Relaxed structures from a DFT study of these cases:
- a regular Si-Si bond with added 2 H near the interface of SiO2 on Si0.75Ge0.25(001) strained to Si
- a regular Si-Si bond near the interface of SiO2 on Si0.75Ge0.25(001) strained to Si

They can include metastable forms and reference structures, such as a clean host or a free molecule. Learned potentials proposed many of the starting structures, and made any amorphous part.

A periodic cell (Ge20H8O69Si113, charge +1, net moment 1 μB), relaxed in r2SCAN:
210
Lattice="10.8886 0 0 0 10.8886 0 0.5327 0.1803 30.2467" pbc="T T T"
O 2.827 8.2 0.146
O 8.341 2.716 0.238
Si 4.414 4.125 0.628
Si 1.668 7.107 0.587
Si 3.944 9.322 0.625
Si 1.294 1.28 0.704
Si 7.26 1.575 0.749
Si 7.465 7.378 0.744
Si 9.15 9.107 0.734
Si 9.459 3.782 0.823
Si 2.824 5.421 1.836
Si 5.595 8.204 1.927
Si 2.838 0.042 1.965
Si 5.697 2.778 2.041
Si 8.337 5.527 1.952
Si 0.107 8.21 1.952
Si 8.3 10.854 2.079
Si 0.062 2.613 2.167
Si 4.22 6.777 3.244
Si 4.232 1.407 3.309
Si 1.518 4.073 3.304
Si 1.483 9.555 3.333
Si 7.018 4.154 3.382
Si 9.717 6.808 3.358
Si 6.867 9.55 3.39
Si 9.627 1.279 3.501
Si 2.889 8.172 4.636
Si 2.894 2.761 4.693
Ge 0.157 5.413 4.74
Ge 5.55 5.447 4.726
Si 8.315 8.187 4.69
Si 8.329 2.757 4.762
Ge 0.137 10.825 4.824
Ge 5.526 10.911 4.768
Ge 1.538 1.396 6.131
Si 4.211 4.076 6.138
Ge 1.557 6.831 6.109
Ge 6.966 6.836 6.124
Si 4.177 9.498 6.118
Ge 6.95 1.405 6.154
Si 9.682 4.06 6.157
Si 9.626 9.477 6.17
Si 0.147 2.73 7.536
Si 5.568 2.75 7.527
Si 2.888 5.442 7.521
Si 8.325 5.427 7.501
Si 0.137 8.154 7.503
Si 5.568 8.19 7.504
Si 2.866 10.869 7.504
Si 8.31 10.883 7.527
Si 4.205 1.372 8.846
Si 9.662 1.368 8.888
Si 1.532 4.07 8.879
Si 6.974 4.07 8.875
Si 4.23 6.824 8.882
Si 9.676 6.794 8.853
Si 1.504 9.509 8.859
Si 6.936 9.527 8.876
Si 2.901 2.726 10.244
Si 2.876 8.193 10.245
Si 8.327 8.161 10.198
Ge 5.536 10.894 10.249
Si 8.323 2.732 10.271
Ge 5.596 5.426 10.256
Ge 11.024 5.417 10.252
Ge 11.029 10.863 10.259
Si 9.642 9.48 11.609
Ge 1.559 1.36 11.663
Ge 6.92 1.388 11.681
Si 4.24 4.054 11.654
Si 9.681 4.059 11.67
Ge 1.544 6.799 11.658
Ge 7.005 6.814 11.655
Si 4.171 9.555 11.667
Si 11.072 2.725 13.014
Si 2.935 5.41 13.037
Si 10.99 8.145 12.989
Si 5.581 8.212 12.951
Si 8.29 10.812 12.972
Si 5.547 2.755 13.117
Si 8.351 5.413 13.066
Si 2.874 10.894 13.137
Si 9.613 1.356 14.189
Si 4.311 6.847 14.329
Si 1.591 4.037 14.39
Si 9.708 6.792 14.41
Si 1.473 9.419 14.365
Si 6.923 9.489 14.362
Si 4.211 1.401 14.541
Si 6.992 4.081 14.454
Si 8.399 2.647 15.679
Si 2.876 8.091 15.69
Si 8.321 8.166 15.714
Ge 11.138 5.446 15.754
Ge 5.704 5.604 15.804
Ge 5.68 10.909 15.825
Si 2.996 2.898 15.956
O 0.52 1.062 16.137
Si 0.466 10.308 16.257
Si 10.007 3.765 16.943
Si 4.031 9.65 16.977
Si 7.338 1.149 17.128
Si 4.159 4.525 17.138
Si 1.815 6.564 17.142
Si 9.352 9.622 17.172
Ge 7.197 6.811 17.333
Si 0.615 2.081 17.41
O 2.208 2.429 17.371
H 1.361 9.893 17.373
O 8.361 10.854 17.636
O 2.987 5.551 17.697
H 3.217 10.686 17.664
H 6.416 8.175 17.968
H 9.495 4.174 18.251
O 6.794 1.981 18.422
O 5.014 3.968 18.409
O 1.042 7.221 18.423
O 9.719 8.764 18.531
O 11.036 1.252 18.723
Si 5.164 8.774 18.758
Si 6.285 3.322 19.168
Si 10.587 7.59 19.244
O 7.521 4.379 19.312
O 9.643 6.257 19.347
Si 8.06 5.901 19.493
O 5.75 10.032 19.581
O 4.77 7.591 19.792
Si 10.836 1.266 20.329
O 5.791 2.947 20.637
O 9.258 1.214 20.745
O 11.033 8.133 20.696
O 0.625 2.625 20.848
O 0.633 10.792 20.9
O 7.709 6.366 21.004
O 3.201 3.021 21.249
Si 5.552 10.453 21.152
O 4.496 0.761 21.304
Si 4.542 7.648 21.426
Si 4.62 2.354 21.573
O 1.514 4.993 21.633
Si 10.895 9.469 21.608
O 3.006 7.257 21.697
O 6.985 10.929 21.674
Si 1.707 3.373 21.784
Si 8.557 0.285 21.89
O 4.934 9.151 21.893
O 9.312 9.74 21.861
O 5.48 6.608 22.202
Si 6.994 6.108 22.451
Si 2.27 6.089 22.556
O 7.005 4.541 22.869
O 0.766 9.233 23.004
O 5.119 2.63 23.081
O 8.737 1 23.315
O 1.431 2.832 23.275
O 3.41 5.266 23.353
O 1.286 6.748 23.64
O 7.655 6.987 23.628
Si 6.186 3.552 23.879
H 1.893 3.215 24.029
Si 0.627 8.123 24.175
O 9.971 7.823 24.445
O 7.167 2.58 24.709
Si 8.065 1.23 24.764
O 5.354 4.49 24.901
Si 3.885 5.159 24.889
Si 8.566 7.254 24.948
O 7.16 10.814 25.142
O 2.754 4.191 25.537
O 1.328 8.652 25.508
O 3.962 6.622 25.554
O 8.757 5.847 25.737
O 9.284 1.457 25.795
O 7.932 8.383 25.923
O 5.412 8.846 25.939
H 2.8 10.637 26.051
Si 6.854 9.574 26.155
O 0.738 2.707 26.383
Si 4.499 7.695 26.649
Si 2.118 9.486 26.65
Si 2.017 3.583 26.844
Si 10.139 2.268 26.895
O 9.348 3.649 27.225
Si 8.961 5.227 27.224
O 3.219 8.457 27.287
O 3.087 2.638 27.594
O 5.26 4.172 27.642
O 6.907 10.206 27.648
O 5.352 6.853 27.748
O 1.605 4.826 27.778
O 1.067 10.015 27.76
O 10.159 6.068 27.949
O 5.353 1.468 27.961
O 7.571 5.405 28.017
O 10.339 1.24 28.137
Si 4.549 2.839 28.252
Si 5.992 5.471 28.311
Si 6.142 0.262 28.717
Si 0.574 5.561 28.779
Si 11.01 10.803 28.806
O 9.907 9.77 29.404
O 1.386 6.757 29.5
O 5.098 10.223 29.536
H 7.715 7.324 29.556
O 7.218 0.968 29.686
O 4.42 3.132 29.841
O 10.935 4.468 29.838
O 5.759 5.386 29.921
H 2.35 2.402 29.961
O 0.959 0.347 30.115

A periodic cell (Ge20H8O69Si113, charge +1, net moment 1 μB), relaxed in r2SCAN:
210
Lattice="10.8886 0 0 0 10.8886 0 0.5327 0.1803 30.2467" pbc="T T T"
O 2.832 8.177 0.142
O 8.351 2.696 0.228
Si 4.42 4.114 0.625
Si 1.668 7.087 0.573
Si 3.946 9.304 0.616
Si 1.292 1.276 0.694
Si 7.264 1.564 0.743
Si 7.469 7.365 0.724
Si 9.151 9.1 0.71
Si 9.469 3.767 0.803
Si 2.824 5.402 1.827
Si 2.834 0.024 1.947
Si 8.343 5.512 1.93
Si 0.107 8.195 1.932
Si 5.599 8.184 1.914
Si 5.703 2.764 2.034
Si 8.303 10.836 2.067
Si 0.065 2.601 2.161
Si 4.225 6.754 3.23
Si 4.234 1.385 3.293
Si 1.523 4.054 3.298
Si 9.721 6.79 3.34
Si 1.488 9.531 3.314
Si 7.029 4.135 3.368
Si 6.872 9.529 3.378
Si 9.632 1.256 3.488
Si 2.892 8.148 4.62
Si 2.898 2.736 4.681
Si 8.333 2.732 4.748
Ge 0.158 5.393 4.728
Ge 5.556 5.421 4.709
Si 8.318 8.163 4.677
Ge 0.143 10.796 4.806
Ge 5.527 10.888 4.754
Ge 1.544 1.364 6.114
Ge 6.955 1.38 6.139
Si 4.219 4.048 6.123
Si 9.687 4.031 6.143
Ge 1.562 6.807 6.096
Ge 6.97 6.805 6.106
Si 4.181 9.469 6.103
Si 9.637 9.448 6.155
Si 0.151 2.694 7.517
Si 5.573 2.722 7.515
Si 2.895 5.415 7.503
Si 8.324 5.393 7.484
Si 0.14 8.121 7.496
Si 5.571 8.155 7.484
Si 2.868 10.836 7.49
Si 8.321 10.855 7.505
Si 4.211 1.335 8.827
Si 1.541 4.03 8.85
Si 9.678 6.75 8.839
Si 6.957 9.486 8.842
Si 9.665 1.338 8.878
Si 6.975 4.043 8.867
Si 4.235 6.793 8.871
Si 1.508 9.475 8.85
Si 2.908 2.695 10.222
Ge 11.029 5.361 10.225
Si 8.327 8.115 10.182
Si 2.878 8.155 10.237
Ge 5.559 10.848 10.202
Ge 11.027 10.826 10.25
Si 8.324 2.703 10.261
Ge 5.597 5.396 10.254
Ge 1.564 1.33 11.639
Ge 6.911 1.341 11.642
Si 4.24 4.014 11.645
Ge 1.546 6.733 11.63
Si 9.647 9.424 11.596
Si 4.216 9.513 11.63
Si 9.684 4.03 11.667
Ge 7.005 6.786 11.659
Si 8.246 10.743 12.923
Si 11.08 2.693 13.009
Si 2.925 5.361 13.029
Si 10.993 8.068 12.969
Si 5.572 8.165 12.971
Si 5.548 2.698 13.089
Si 8.363 5.396 13.068
Si 2.938 10.879 13.069
Si 9.584 1.272 14.161
Si 1.578 9.342 14.244
Si 4.285 6.787 14.337
Si 1.582 4.01 14.413
Si 6.993 4.027 14.402
Si 6.897 9.474 14.384
Si 4.203 1.389 14.549
Si 9.707 6.766 14.462
Si 11.088 10.83 15.295
Si 8.393 2.61 15.654
Si 2.886 8.068 15.724
Ge 11.119 5.386 15.809
Ge 5.728 5.527 15.763
Si 8.212 8.078 15.755
Ge 5.622 10.877 15.849
Si 3.019 2.914 15.985
O 1.026 0.867 16.313
H 10.453 9.928 16.454
Si 10.048 3.616 16.948
Si 7.293 1.16 17.105
Si 4.094 9.52 17.066
Si 4.184 4.53 17.151
Si 1.809 6.545 17.162
Si 9.138 9.524 17.259
Ge 6.985 6.826 17.357
Si 0.751 1.994 17.461
O 2.273 2.569 17.468
O 8.394 10.907 17.623
O 3.02 5.572 17.694
H 3.099 10.45 17.674
H 9.528 3.966 18.281
O 6.792 2.003 18.397
O 5.001 3.973 18.446
O 1.048 7.215 18.446
O 9.827 8.853 18.545
H 6.848 8.915 18.701
O 11.114 1.211 18.766
Si 5.369 8.937 18.907
Si 6.269 3.31 19.198
O 9.585 6.301 19.243
O 7.495 4.38 19.346
Si 10.589 7.584 19.259
Si 7.995 5.93 19.439
O 5.13 10.331 19.733
O 4.966 7.692 19.899
Si 10.847 1.256 20.363
O 5.778 2.842 20.646
O 9.254 1.201 20.714
O 10.983 8.117 20.727
O 0.625 2.623 20.888
O 0.621 10.779 20.943
O 7.725 6.41 20.968
O 3.209 3.08 21.256
Si 5.385 10.538 21.317
Si 4.62 7.689 21.496
O 6.951 10.874 21.51
Si 10.859 9.464 21.638
Si 4.614 2.449 21.699
O 1.518 5.018 21.667
O 3.079 7.238 21.68
Si 8.491 0.286 21.837
O 4.456 0.85 21.81
Si 1.711 3.396 21.804
O 9.281 9.756 21.889
O 4.928 9.177 22.069
O 5.555 6.657 22.302
Si 7.091 6.19 22.456
Si 2.319 6.108 22.564
O 7.146 4.637 22.929
O 0.738 9.24 23.024
O 5.117 2.925 23.144
O 8.589 1.054 23.245
O 1.463 2.85 23.3
O 3.446 5.289 23.382
O 1.349 6.786 23.65
O 7.825 7.093 23.573
Si 6.265 3.717 23.945
H 1.962 3.224 24.035
Si 0.71 8.152 24.218
O 10.094 7.826 24.634
Si 8.032 1.28 24.74
O 7.167 2.655 24.759
Si 3.926 5.213 24.917
O 5.459 4.689 24.962
Si 8.628 7.3 24.969
O 7.132 10.87 25.153
O 1.498 8.737 25.475
O 2.848 4.171 25.554
O 3.895 6.67 25.6
O 9.315 1.472 25.705
O 8.712 5.871 25.743
O 7.956 8.439 25.904
O 5.428 8.85 25.934
Si 6.858 9.603 26.144
H 2.886 10.729 26.174
O 0.765 2.71 26.344
Si 4.513 7.718 26.672
Si 2.195 9.544 26.689
Si 10.157 2.268 26.831
Si 2.042 3.579 26.827
O 9.363 3.645 27.171
Si 8.955 5.218 27.209
O 3.277 8.512 27.355
O 3.073 2.625 27.621
O 5.247 4.161 27.647
O 6.914 10.208 27.648
O 1.605 4.828 27.743
O 5.382 6.847 27.738
O 1.074 10.01 27.758
O 10.153 6.055 27.94
O 5.346 1.457 27.959
O 7.576 5.356 28.031
O 10.333 1.23 28.071
Si 4.543 2.825 28.257
Si 5.995 5.455 28.306
Si 6.141 0.255 28.713
Si 0.575 5.545 28.756
Si 11.001 10.811 28.777
O 9.901 9.777 29.384
O 1.388 6.737 29.487
H 7.715 7.308 29.538
O 5.103 10.209 29.533
O 7.214 0.961 29.684
O 4.432 3.11 29.849
O 10.946 4.444 29.815
O 5.754 5.379 29.917
H 2.363 2.408 29.971
O 0.933 0.376 30.091

A periodic cell (Ge20H8O69Si113), relaxed in r2SCAN:
210
Lattice="10.8886 0 0 0 10.8886 0 0.5327 0.1803 30.2467" pbc="T T T"
O 2.818 8.195 0.144
O 8.333 2.709 0.239
Si 4.405 4.122 0.635
Si 1.659 7.102 0.591
Si 3.936 9.317 0.627
Si 1.284 1.28 0.711
Si 7.455 7.375 0.748
Si 9.141 9.104 0.737
Si 7.251 1.57 0.756
Si 9.449 3.778 0.828
Si 2.813 5.415 1.841
Si 5.584 8.199 1.932
Si 2.828 0.036 1.966
Si 5.686 2.773 2.046
Si 8.327 5.522 1.956
Si 0.097 8.204 1.956
Si 8.29 10.848 2.084
Si 0.051 2.609 2.174
Si 4.221 1.4 3.315
Si 1.508 4.067 3.313
Si 4.21 6.77 3.251
Si 1.473 9.547 3.336
Si 7.008 4.147 3.389
Si 9.707 6.801 3.364
Si 6.857 9.544 3.397
Si 9.617 1.272 3.508
Si 2.875 8.164 4.642
Si 2.882 2.753 4.701
Ge 5.54 5.439 4.734
Si 8.303 8.179 4.697
Si 8.316 2.748 4.77
Ge 0.145 5.406 4.75
Ge 0.127 10.813 4.83
Ge 5.514 10.904 4.777
Ge 1.525 1.385 6.137
Si 4.2 4.066 6.147
Ge 1.545 6.824 6.119
Ge 6.956 6.828 6.132
Si 4.162 9.49 6.125
Ge 6.938 1.399 6.165
Si 9.67 4.05 6.166
Si 9.616 9.465 6.179
Si 0.132 2.714 7.543
Si 5.554 2.741 7.541
Si 2.876 5.433 7.529
Si 8.312 5.416 7.51
Si 11.011 8.139 7.518
Si 5.553 8.181 7.509
Si 2.851 10.86 7.514
Si 8.3 10.874 7.535
Si 4.19 1.36 8.86
Si 9.648 1.357 8.904
Si 1.521 4.053 8.88
Si 6.963 4.062 8.889
Si 4.219 6.815 8.891
Si 9.666 6.771 8.87
Si 1.486 9.501 8.871
Si 6.923 9.518 8.878
Si 8.31 8.149 10.199
Si 2.882 2.716 10.257
Si 8.308 2.725 10.289
Ge 5.582 5.417 10.271
Ge 11.007 5.372 10.265
Si 2.863 8.184 10.252
Ge 5.532 10.888 10.255
Ge 11.011 10.851 10.28
Ge 1.531 6.77 11.644
Si 9.597 9.475 11.62
Ge 1.527 1.369 11.682
Ge 6.906 1.377 11.696
Si 4.222 4.046 11.671
Si 9.68 4.016 11.712
Ge 6.994 6.808 11.666
Si 4.165 9.552 11.668
Si 10.963 8.111 12.95
Si 5.567 8.208 12.958
Si 8.288 10.846 12.997
Si 11.001 2.639 13.096
Si 5.531 2.745 13.132
Si 2.914 5.4 13.051
Si 8.345 5.403 13.071
Si 2.858 10.893 13.123
Si 4.296 6.85 14.339
Si 1.446 9.394 14.288
Si 9.749 1.095 14.378
Si 1.562 4.014 14.39
Si 9.705 6.779 14.421
Si 6.903 9.503 14.357
Si 7.012 4.051 14.457
Si 4.181 1.404 14.563
Si 8.431 2.57 15.626
Si 2.83 8.113 15.664
Si 8.352 8.22 15.699
Ge 11.118 5.413 15.78
Ge 5.743 5.616 15.775
Ge 5.641 10.902 15.847
Si 3.008 2.955 15.976
Si 0.353 10.43 16.031
O 1.019 1.035 16.251
Si 10.023 3.665 16.933
Si 3.933 9.675 16.98
Si 7.32 1.164 17.121
Si 4.188 4.583 17.118
Si 1.811 6.583 17.121
H 1.232 9.693 17.076
Si 9.377 9.707 17.151
Ge 7.212 6.86 17.296
Si 0.754 2.088 17.448
O 2.274 2.687 17.491
O 3.033 5.627 17.672
H 3.13 10.698 17.697
O 8.322 10.866 17.673
H 6.361 8.194 17.909
H 9.525 4.07 18.256
O 6.774 2.014 18.411
O 5.016 4.025 18.411
O 1.063 7.221 18.427
O 9.772 8.835 18.504
O 11.13 1.255 18.748
Si 5.122 8.785 18.72
Si 6.289 3.364 19.145
Si 10.601 7.633 19.206
O 7.531 4.416 19.286
O 9.64 6.307 19.3
Si 8.06 5.944 19.453
O 5.727 10.04 19.547
O 4.772 7.604 19.781
Si 10.868 1.268 20.336
O 5.804 2.995 20.627
O 9.281 1.208 20.724
O 11.036 8.145 20.681
O 0.625 2.632 20.89
O 0.654 10.802 20.939
O 7.728 6.38 20.987
Si 5.556 10.466 21.112
O 4.519 0.788 21.283
O 3.212 3.035 21.253
Si 4.554 7.667 21.408
Si 4.642 2.38 21.553
O 1.527 5.003 21.645
Si 10.903 9.467 21.605
O 6.997 10.927 21.627
O 3.022 7.27 21.707
Si 1.722 3.382 21.796
Si 8.565 0.286 21.86
O 4.938 9.174 21.876
O 9.32 9.742 21.866
O 5.497 6.634 22.193
Si 7.012 6.128 22.428
Si 2.291 6.098 22.558
O 7.018 4.565 22.869
O 0.764 9.217 23.007
O 5.14 2.645 23.067
O 8.722 1.008 23.289
O 1.466 2.85 23.297
O 3.433 5.272 23.354
O 7.676 7.003 23.613
O 1.316 6.745 23.66
Si 6.201 3.568 23.868
H 1.94 3.242 24.038
Si 0.642 8.116 24.181
O 9.993 7.799 24.475
Si 8.069 1.238 24.743
O 7.18 2.594 24.703
O 5.368 4.491 24.905
Si 3.901 5.164 24.889
Si 8.569 7.255 24.944
O 7.164 10.826 25.14
O 2.765 4.203 25.544
O 1.343 8.662 25.51
O 3.976 6.626 25.557
O 8.729 5.846 25.741
O 9.298 1.458 25.766
O 7.938 8.394 25.913
O 5.418 8.852 25.941
H 2.811 10.643 26.073
Si 6.861 9.583 26.15
O 0.743 2.711 26.38
Si 4.51 7.697 26.653
Si 2.127 9.486 26.661
Si 2.022 3.585 26.843
Si 10.142 2.264 26.879
O 9.344 3.641 27.211
Si 8.955 5.219 27.221
O 3.23 8.455 27.293
O 3.089 2.635 27.589
O 5.26 4.171 27.645
O 6.91 10.21 27.645
O 5.367 6.852 27.747
O 1.608 4.82 27.787
O 1.071 10.006 27.769
O 10.16 6.058 27.936
O 5.35 1.465 27.965
O 7.574 5.387 28.033
O 10.336 1.229 28.116
Si 4.548 2.837 28.254
Si 5.993 5.466 28.319
Si 6.139 0.257 28.72
Si 0.568 5.554 28.781
Si 11.004 10.8 28.805
O 9.9 9.768 29.403
O 1.376 6.753 29.501
O 5.096 10.212 29.533
H 7.705 7.324 29.559
O 7.213 0.962 29.689
O 4.413 3.131 29.84
O 10.919 4.464 29.836
O 5.75 5.383 29.925
H 2.342 2.404 29.969
O 0.947 0.356 30.111

A periodic cell (Ge20H8O69Si113, charge +1, net moment 1 μB), relaxed in r2SCAN:
210
Lattice="10.8886 0 0 0 10.8886 0 0.5327 0.1803 30.2467" pbc="T T T"
O 2.855 8.184 0.148
O 8.365 2.705 0.234
Si 4.445 4.132 0.607
Si 1.693 7.095 0.585
Si 3.968 9.31 0.625
Si 1.315 1.278 0.688
Si 7.28 1.569 0.743
Si 7.496 7.376 0.737
Si 9.179 9.116 0.724
Si 9.484 3.771 0.819
Si 2.854 5.412 1.835
Si 8.365 5.521 1.947
Si 0.133 8.207 1.945
Si 5.623 8.193 1.927
Si 2.854 0.031 1.956
Si 5.721 2.78 2.03
Si 8.325 10.851 2.082
Si 0.082 2.595 2.166
Si 4.25 6.764 3.248
Si 4.257 1.399 3.296
Si 1.547 4.056 3.299
Si 1.513 9.542 3.334
Si 7.047 4.144 3.38
Si 9.746 6.801 3.352
Si 6.897 9.538 3.392
Si 9.656 1.268 3.513
Si 2.92 8.161 4.641
Si 2.925 2.747 4.69
Ge 0.186 5.402 4.733
Ge 5.582 5.432 4.732
Si 8.346 8.174 4.693
Si 8.354 2.75 4.768
Ge 0.175 10.809 4.835
Ge 5.552 10.903 4.763
Ge 1.588 1.377 6.143
Si 4.24 4.055 6.142
Ge 1.584 6.815 6.11
Ge 7.001 6.818 6.13
Si 4.214 9.485 6.122
Ge 6.977 1.391 6.157
Si 9.714 4.053 6.16
Si 9.66 9.46 6.176
Si 0.178 2.71 7.528
Si 5.598 2.731 7.539
Si 2.915 5.423 7.519
Si 8.361 5.417 7.517
Si 0.169 8.137 7.515
Si 5.606 8.175 7.508
Si 2.923 10.855 7.529
Si 8.341 10.867 7.527
Si 4.275 1.345 8.894
Si 9.697 1.351 8.886
Si 1.557 4.044 8.874
Si 7.005 4.052 8.882
Si 4.259 6.808 8.875
Si 9.706 6.787 8.881
Si 1.539 9.497 8.863
Si 6.984 9.506 8.886
Si 2.922 2.7 10.244
Si 2.909 8.175 10.241
Si 8.367 8.166 10.241
Si 8.359 2.707 10.274
Ge 5.625 5.416 10.252
Ge 11.054 5.387 10.257
Ge 11.055 10.846 10.263
Ge 5.634 10.863 10.309
Si 4.269 4.025 11.63
Ge 1.576 6.772 11.642
Ge 1.58 1.333 11.675
Si 9.685 4.047 11.676
Ge 7.019 6.809 11.663
Si 4.219 9.515 11.672
Si 9.706 9.479 11.666
Ge 7.058 1.343 11.76
Si 11.11 2.74 13.016
Si 2.98 5.406 13.005
Si 11.032 8.093 13.006
Si 5.61 8.19 12.995
Si 5.57 2.698 13.064
Si 8.351 5.405 13.068
Si 2.914 10.857 13.121
Si 8.454 10.799 13.157
Si 9.714 1.502 14.421
Si 1.61 4.08 14.357
Si 6.909 4.087 14.385
Si 4.307 6.806 14.353
Si 9.674 6.802 14.43
Si 1.558 9.353 14.364
Si 6.95 9.473 14.413
Si 4.238 1.372 14.502
Si 8.261 2.753 15.714
Ge 11.134 5.463 15.736
O 10.754 0.989 15.829
Ge 5.608 5.469 15.808
Si 2.931 8.041 15.779
Si 8.188 8.037 15.793
Ge 5.647 10.88 15.835
Si 2.917 2.797 15.867
Si 0.381 10.224 16.135
Si 9.901 3.86 16.925
O 1.927 2.042 16.984
Si 7.312 1.123 17.115
Si 4.208 9.48 17.088
Si 0.326 2.016 17.198
Si 4.061 4.374 17.165
Si 1.797 6.511 17.188
Si 9.296 9.507 17.158
H 1.369 10.424 17.215
Ge 6.952 6.748 17.352
O 8.41 10.851 17.515
O 2.904 5.417 17.732
H 3.273 10.422 17.761
H 9.578 4.143 18.327
O 6.814 1.913 18.448
O 4.942 3.813 18.415
O 0.991 7.162 18.45
O 9.732 8.775 18.548
O 10.824 1.244 18.561
H 6.963 8.84 18.793
Si 5.483 8.887 18.927
Si 6.236 3.227 19.2
O 7.43 4.331 19.34
O 9.533 6.248 19.288
Si 10.522 7.543 19.258
Si 7.937 5.883 19.444
O 5.217 10.289 19.734
O 4.993 7.655 19.901
Si 10.736 1.266 20.196
O 9.182 1.245 20.693
O 0.612 2.608 20.669
O 5.731 2.798 20.654
O 10.94 8.097 20.714
O 0.533 10.775 20.725
O 7.647 6.366 20.966
O 3.156 3.056 21.229
Si 5.367 10.516 21.327
Si 4.596 7.661 21.485
Si 10.825 9.495 21.541
O 1.46 5 21.59
O 3.052 7.204 21.613
O 6.905 10.91 21.609
Si 4.549 2.406 21.685
Si 1.628 3.371 21.685
Si 8.463 0.32 21.843
O 4.376 0.806 21.763
O 9.257 9.793 21.841
O 4.893 9.151 22.062
O 5.501 6.633 22.333
Si 2.254 6.098 22.494
Si 7.035 6.151 22.461
O 7.084 4.591 22.911
O 0.74 9.322 22.922
O 5.047 2.87 23.137
O 1.278 2.797 23.153
O 8.617 1.074 23.255
O 3.35 5.273 23.347
O 1.275 6.83 23.538
O 7.788 7.045 23.573
H 1.732 3.148 23.926
Si 6.197 3.676 23.926
Si 0.677 8.218 24.108
O 10.046 7.931 24.515
Si 8.02 1.283 24.739
O 7.111 2.631 24.748
O 5.39 4.668 24.921
Si 3.866 5.216 24.872
Si 8.633 7.316 24.932
O 7.139 10.856 25.139
O 1.472 8.769 25.38
O 2.797 4.19 25.54
O 3.874 6.684 25.535
O 9.281 1.504 25.725
O 8.817 5.905 25.721
O 7.938 8.421 25.894
O 5.413 8.86 25.926
Si 6.851 9.597 26.135
H 2.857 10.742 26.129
O 0.753 2.712 26.344
Si 4.477 7.721 26.628
Si 2.156 9.553 26.62
Si 10.142 2.289 26.842
Si 2.031 3.586 26.824
O 9.368 3.678 27.186
Si 8.977 5.257 27.2
O 3.226 8.511 27.291
O 3.08 2.64 27.607
O 5.27 4.156 27.625
O 6.915 10.209 27.638
O 5.325 6.843 27.708
O 1.026 10.013 27.688
O 1.596 4.828 27.752
O 5.35 1.457 27.963
O 7.567 5.423 27.963
O 10.157 6.079 27.978
O 10.323 1.249 28.081
Si 4.552 2.833 28.244
Si 5.989 5.472 28.27
Si 6.154 0.259 28.712
Si 0.584 5.555 28.776
Si 11.012 10.823 28.755
O 9.925 9.798 29.401
O 1.411 6.74 29.503
O 5.123 10.212 29.541
H 7.742 7.313 29.551
O 7.231 0.965 29.683
O 4.446 3.131 29.836
O 10.964 4.453 29.838
O 5.773 5.392 29.887
O 1.004 0.381 30.032
H 2.396 2.442 30.004
